{"compound": "Rb2YScS4", "space_group": "No. 164", "method": "r²SCAN", "harmonic average of the effective mass of holes over crystal directions [m_0]": 0.681}
{"compound": "ordered In0.6Al0.4P0.2As0.8", "space_group": "No. 160", "method": "LDA", "atomic volume [Å³ per atom]": 24.7}
{"compound": "BaCa2LaCu", "space_group": "P4/mmm", "method": "GGA-PBEsol", "atomic volume [Å³ per atom]": 37.4}
{"compound": "La2PdCuGe2", "space_group": "No. 187", "system": "under uniaxial strain of +2.4% in the [1-100] direction, other dimensions fixed", "method": "r²SCAN", "D(E) averaged from about 0.2 eV below to about 0.2 eV above E_F [states/eV per atom]": 0.555, "energy relative to the unstrained structure [meV atom⁻¹]": 6.266, "uniaxial stress (+ tensile, − compressive) [GPa]": 3.503}
{"compound": "ordered RbAlSi0.5Ge0.5", "space_group": "No. 38", "method": "GGA-PBEsol", "remark": "doubtful: two programs disagree under PBEsol", "atomic volume [Å³ per atom]": 30.0}
{"compound": "Ti4PdHg", "space_group": "No. 123", "method": "GGA-PBEsol", "lowest ω_opt(Γ) (< 0 if imaginary) [cm-1]": 80.15}
{"compound": "Sc2VMoGa2", "space_group": "P-4m2", "method": "GGA-PBEsol", "remark": "doubtful: the cell is unstable against strain in DFT", "elastic constant C11 [GPa]": 121.8, "elastic constant C12 [GPa]": 153.7, "elastic constant C13 [GPa]": 74.88, "elastic constant C33 [GPa]": 208.4, "elastic constant C44 [GPa]": 64.92}
{"compound": "KLi6AsO6", "space_group": "No. 166", "method": "GGA-PBEsol", "remark": "without LO-TO splitting", "highest phonon wavenumber at q = 0 (without LO–TO splitting) [cm-1]": 633}
{"compound": "Cs2CaS2O8", "space_group": "No. 166", "method": "r²SCAN", "theoretical bandgap energy [eV]": 6.33}
{"compound": "ordered Zr0.5Ti1.5BS", "space_group": "No. 156", "method": "r²SCAN", "enthalpy of formation [eV per atom]": -1.26}
{"compound": "ordered AlP0.6As0.4", "space_group": "No. 160", "system": "-1.2% (0001) biaxial strain", "method": "HSE06", "theoretical lowest direct band-gap energy E_dir [eV]": 3.085}
{"compound": "SnTa2S4Se2", "space_group": "No. 12", "method": "r2SCAN+D3(BJ)", "lowest ω_opt(Γ) (< 0 if imaginary) [cm-1]": 29.16}
{"compound": "ordered Sc0.5Al0.5N", "space_group": "No. 12", "system": "uniaxial strain ε = +2% along [100]", "method": "PET-OMAD-S (machine-learned potential)", "atomic volume [Å³ per atom]": 9.9}
{"compound": "In2Ga2N3As", "space_group": "No. 6", "method": "r2SCAN-L", "remark": "doubtful: it includes the strain energy of another functional's geometry", "enthalpy of formation [eV per atom]": -0.10}
{"compound": "AlLaSn", "space_group": "No. 139", "method": "GGA-PBEsol", "directionally averaged bare plasma frequency [eV]": 3.499, "intraband plasma frequency ω_p (E ∥ ab) [eV]": 3.695, "c-axis Drude plasma frequency [eV]": 3.069, "direction-averaged ρλ [10⁻¹⁶ Ω m²]": 21.01, "ρλ perpendicular to the c-axis [10⁻¹⁶ Ω m²]": 20.15, "bulk resistivity × MFP, c direction [10⁻¹⁶ Ω m²]": 22.96}
{"compound": "CaMgAgGa", "space_group": "No. 216", "method": "HSE06", "remark": "doubtful: it includes the strain energy of another functional's geometry", "enthalpy of formation [eV per atom]": -0.27}